Simulation summary

Formula	System	Theory	Remark	Result
a free-standing (-111) film of 5 cation layers cut from monoclinic (P21/c) Hf0.5Zr0.5O2	Hf and Zr in alternate planes, with 4 H2O taken up on each face per 44 Å² cell	r2SCAN+rVV10	not checked against measurements; some molecules are loosely bound and turn easily; sensitive to the arrangement of H	effective coordination number (ECN) in cation layer 1, counting from the face with higher E_vac 6.7; effective coordination number (ECN) in cation layer 2, counting from the face with higher E_vac 6.8; effective coordination number (ECN) in cation layer 3, counting from the face with higher E_vac 6.7; effective coordination number (ECN) in cation layer 4, counting from the face with higher E_vac 6.8; effective coordination number (ECN) in cation layer 5, counting from the face with higher E_vac 6.7
m-HfO2 (111) slab in vacuum (P21/c, 5 cation layers)	with 1 H2O taken up on each face per 49 Å² cell	r2SCAN+rVV10	not checked against measurements	ECN of cation layer 1 from each surface, averaged over the two sides 5.9; ECN of cation layer 2 from each surface, averaged over the two sides 6.6; ECN of cation layer 3 from each surface, averaged over the two sides 6.8
free-standing ZrO2 slab (parent phase: polar orthorhombic Pca21, orientation: (110), cation layers: 7)	polar axis c, bare	r2SCAN+rVV10	not checked against measurements	effective coordination number (ECN) in cation layer 1, counting from the face with higher E_vac 4.4; effective coordination number (ECN) in cation layer 2, counting from the face with higher E_vac 6.6; effective coordination number (ECN) in cation layer 3, counting from the face with higher E_vac 6.7; effective coordination number (ECN) in cation layer 4, counting from the face with higher E_vac 6.7; effective coordination number (ECN) in cation layer 5, counting from the face with higher E_vac 6.8; effective coordination number (ECN) in cation layer 6, counting from the face with higher E_vac 6.6